DFT results

When Ni6CuAu in P2/m is calculated with GGA-PBEsol, the calculated E_g is 0.00 eV. When ordered Sc₃Te₀.₅Se₀.₅ in Amm2 (under biaxial strain of +3% in the (001) plane) is calculated with HISS+SOC, the calculated E_g is 0.00 eV. When CsMg₂Cd₂As₃ in Pmmm is calculated with WC, the calculated E_g is 0.57 eV. When ordered Sn₀.₅Si₃.₅C in Cm (+1.6% (001) biaxial strain, out-of-plane dimension fixed) is calculated with r²SCAN, the calculated E_g is 0.00 eV. We ran HSE on K₃In₂Br₅ in I4/mmm and found that its calculated E_g is 2.44 eV. We ran HISS on MnCoPd₂Ni₂ in P2/m (uniaxial strain ε = -0.75% along [010]) (remark: doubtful: the cell isn't fully relaxed) and found that its calculated E_g is 0.00 eV. We ran DFT-LDA on VWB₄ in Pmmm and found that its calculated E_g is 0.00 eV. We ran r2SCAN+D3(BJ) on Ta2Te3 in C2/m (-0.5% uniaxial strain along [010]) and found that its calculated E_g is 0.00 eV. We ran r²SCAN on WTa4 in C2/m and found that its calculated E_g is 0.00 eV. We ran HSE on YGe₂ in P6/mmm and found that its calculated E_g is 0.00 eV. When YGe2 (phase not stated) is measured, the band gap is 0 eV (a metal, no gap). We ran mBJ on Mg₂Zn₃Se₂O₃ in P1 (cell parameters taken from Mg₂Zn₃S₂O₃) and found that its calculated E_g is 2.87 eV. When RuRh₂Al₃ in P-3m1 (cell parameters taken from RuNi₂Al₃) is calculated with GGA-PBEsol, the calculated E_g is 0.00 eV. When C₂H₃HgClN in P2₁/m is calculated with r2SCAN+rVV10, the calculated E_g is 0.00 eV. When ordered Ga₀.₈Al₀.₂As₀.₆Sb₀.₄ in Imm2 (under biaxial strain of +1.5% in the (100) plane) is calculated with r2SCAN0, the calculated E_g is 1.48 eV. When C₁₈H₁₈Br₂N₂O₂ in P-1 (pressure: 2 GPa) is calculated with GW (G0W0 from PBEsol), the calculated E_g is 5.11 eV. We ran LC-ωPBE on SnGeO₃ in P2₁/m and found that its calculated E_g is 7.81 eV. When MoGa in I4₁/amd is calculated with r²SCAN, the calculated E_g is 0.00 eV. When β-Cr2N in P-31m (at 8 GPa) is calculated with r²SCAN, the calculated E_g is 0.00 eV. As measured, Cr2N (P-31m) at ambient pressure has a band gap of 0 eV (metallic, no gap). We ran SCAN on Hf₂PtS₆ in R-3 and found that its calculated E_g is 1.65 eV. We ran HSE on PbCdSnTe₃ in P3m1 (under biaxial strain of +3.6% in the (0001) plane) and found that its calculated E_g is 0.44 eV. We ran evGW0@r2SCAN on C₈H₁₀N₂O₆ in P1 (pressure: 1.5 GPa) and found that its calculated E_g is 6.22 eV. When NaBaAgGeS₄ in I-4 is calculated with HSE, the calculated E_g is 2.76 eV. We ran HSEsol on LaO₂ in Fm-3m and found that its calculated E_g is 0.00 eV. We ran r2SCAN0 on CH3Cl3Sn in Pnma (at 2 GPa) and found that its calculated E_g is 6.18 eV. We ran r²SCAN on TlNa₂AgO₂ in I4/mmm and found that its calculated E_g is 0.00 eV. We ran WC on Hf2Nb3N4 in P-3m1 (on the lattice of Hf2Zr3N4) and found that its calculated E_g is 0.00 eV. When TiCo₂IrSi₅ in P3m1 is calculated with r²SCAN, the calculated E_g is 0.00 eV. When Ba₂CuAgSb₂ in P-6m2 ([11-20] axis strained by +2%, remaining dimensions unchanged) is calculated with B3PW91, the calculated E_g is 0.82 eV. When ordered Cs₀.₇₅Rb₀.₂₅Cl in Im-3m is calculated with HSE06@PBE, the calculated E_g is 6.43 eV. When BaPtO₃ in Cmcm (cell parameters taken from SrPtO₃) is calculated with HSE, the calculated E_g is 2.56 eV. We ran PBEsol+D3 on AgGaS2 in R-3m (+2.25% shear strain between [11-20] and [1-100]) and found that its calculated E_g is 0.78 eV. In experiments on unstrained AgGaS2 (phase not stated), the band gap is 2.7 eV (direct). When ordered GeS₀.₅Te₀.₅ in R3m (under biaxial strain of -1.5% in the (0001) plane) is calculated with optB86b-vdW, the calculated E_g is 0.47 eV.